[RPBE ΔSCF on r2SCAN+rVV10 geometries] bare W(110) slab, surface W atom (bonded to 10 W, and to Cl of the adsorbate; level with the adsorbate-free surface's top heavy atom; one of 2 alike) beside the adsorbed product of the step HfCl4 → HfCl3* + Cl*, surface concentration Γ = 0.88 nm⁻² (remark: its lab check passed, but had no case like this; the product may have lower forms): binding energy of the W 4f7/2 photoemission line (zero at the Fermi level, calibrated using one measured line) = 31.23 eV, W 4f7/2 chemical shift referenced to the substrate's own W 4f7/2 line = -0.16 eV